DFT results

Crystal	Space group	Functional	Remark	Result	measured
Al1 Ga1 In2 S6	#187	PBEsol	-	calculated lowest direct bandgap 0.375 eV	-
anatase (titanium(IV) oxide)	-	HSEsol	-	calculated E_gap 3.54 eV	band gap 3.2 eV (anatase, bulk)
Co2 Ru1 Si6	#164	PBE	doubtful: it includes the strain energy of another functional's geometry	ΔHf -0.34 eV/atom	-
MnZn	Pm-3m	r2SCAN	-	electronic density of states near the Fermi level (within about 0.2 eV) 0.500 states/eV per atom; mean carrier speed at the Fermi energy 5.856 10⁵ m/s; DOS spin polarization near EF -44.80 %; largest atomic spin magnetic moment 3.711 μ_B	Mn0.50Zn0.50 (alloy, β1, CsCl type, Pm-3m): ordered moment 3.4 μB (for Mn, canted, total Mn moment, neutron diffraction)